First-principles data

At the TM level, AgGaZr₂ (No. 25) shows a density of electronic states g(E) within roughly 0.2 eV on either side of the Fermi level of 0.675 states/eV per atom and a Fermi-surface average of v_F of 3.018 10⁵ m/s.

According to r2SCAN, NaCl-type InSe ((001) in-plane biaxial strain of +1.5%) has a density of electronic states g(E) within roughly 0.2 eV on either side of the Fermi level of 0.454 states/eV per atom and a Fermi-surface average of v_F of 8.623 10⁵ m/s.